Within DFT-PBEsol, orthorhombic Hf3SnO8 [No. 71] is found to have a computed band gap Eg of 2.7 eV.